First-principles data

PbHg₄S₃Se₂ (space group I4mm, #107)
functional: r²SCAN-L
density of states within about 0.2 eV of the Fermi energy: 0.304 states/eV per atom

Cu₉ZnGa₂ (space group P4/mmm, #123)
functional: DFT (LDA)
formation energy from the elements: -0.10 eV/atom

C₃₄H₄₂N₆NiS₄ (space group P1̄, #2)
functional: PET-OMAD-S+D3(BJ) (machine-learned potential)
minimum optical phonon frequency ω_min at the Γ point (imaginary modes negative): 26.51 cm^-1

Cd₄HgO₅ (space group I4/m, #87)
functional: DFT-r2SCAN
density: 9.011 g/cm3
average distance from each atom to its closest neighbor: 2.336 Å
lattice parameter a: 7.544 Å
c-axis length: 4.730 Å
mean Hg-site bond distance (CN = 5): 2.423 Å